Q: What does PBEsol+DMFT give for In2CoNiSb2 (R3m, no. 160) (biaxial ε∥ = +0.5%, (10-10) plane)?
A: The largest local d moment surviving at long times in the paramagnet is 0.121 μ_B, the highest instantaneous on-site magnetic moment of the d electrons is 1.355 μ_B and the quasi-particle mass in units of the bare band mass is 1.240.

Task: estimate the LAK result for ScTi2B6 (P6/mmm).
Answer: E_f -0.99 eV/atom

Q: What does r2SCAN meta-GGA give for HfSnO4 (I-4m2, no. 119) (biaxial ε∥ = +1.6%, (110) plane)?
A: The lattice parameter a is 3.953 angstrom, the c-axis length is 10.75 angstrom, the mass density is 7.144 g/cc, the average nearest-neighbor distance is 2.052 angstrom, the minimum first-shell distance around Hf is 2.055 angstrom and the longest center-to-vertex distance in the Hf coordination polyhedron is 2.147 angstrom.

Task: estimate the SOGGA result for PdCu2 (C2/m, no. 12).
Answer: average volume per atom 12.4 Å^3/atom

Task: estimate the DFT-LDA result for Sc2SnP (R-3m, no. 166).
Answer: E_f -1.16 eV/atom

Q: What does HSE06+D3(BJ) give for Zr2SSe2Te (Pm, no. 6)?
A: The modulus of rigidity (Hill average) is 29.00 GPa, the Young's modulus (Voigt–Reuss–Hill average) is 69.68 GPa and the Poisson's ratio (Voigt–Reuss–Hill average) is 0.202.

Task: estimate the PET-OMat-S (machine-learned potential) result for Hf2BTe (R-3m, no. 166) (remark: without LO-TO splitting).
Answer: ω_max(Γ) 530 cm^-1

Task: estimate the HSE06+D3(BJ) result for TiPtS2Se2 (P-3m1, no. 164) (at 6 GPa).
Answer: calculated electronic band gap 0.00 eV

Q: What does DFT (PBEsol) give for V2WTi (Fm-3m) (at 3 GPa) (remark: without LO-TO splitting)?
A: The ω_max(Γ) is 264 cm^-1.

Task: estimate the DFT (PBEsol) result for CsSrP (R-3m, no. 166).
Answer: B0 22 GPa

Task: estimate the optB88-vdW result for Si4GeC3 (P-43m) (+0.8% biaxial strain in the (001) plane).
Answer: mean density of states in a window of roughly ±0.2 eV centred on EF 0.102 states/eV per atom, strain energy 1.548 meV/atom and half-trace of the in-plane stress tensor (compression negative) 2.392 GPa

Q: What does r2SCAN meta-GGA give for Au2Cu2InSn (I4mm)?
A: The E_f is -0.11 eV/atom.